Simulation summary

With rev-vdW-DF2, we obtain for substitutional N on the Ti site 1.3 Å below the Si-terminated C49-TiSi$_{2}$(021) surface (axes a < c < b, N relaxes off the site) (remark: the real surface would probably be partly covered by its own adatoms; a host atom moved far off its site) a vertical offset of N above the highest atoms of the clean substrate of 0.11 Å, a displacement Δr of N from its nominal lattice site of 1.98 Å, a nearest N–Si separation of 1.71 Å, a nearest N–Ti separation of 2.12 Å, a Bader charge on N of -1.97 e and a maximum displacement of the host atoms of 1.26 Å. With rev-vdW-DF2, we obtain for subsurface interstitial N under the Al-terminated RuAl(100) surface (the most weakly bound atom of an adsorbed layer of 9.8 N atoms/nm² (7 per cell), with the others left on the surface, most stable site 2.15 to 4.3 Å deep) a vertical offset of N above the highest atoms of the clean substrate of -2.67 Å, a nearest N–Al separation of 1.82 Å, a nearest N–Ru separation of 2.15 Å, a distance from N to its nearest N neighbor in the adlayer of 4.34 Å and a Bader charge on N of -1.69 e.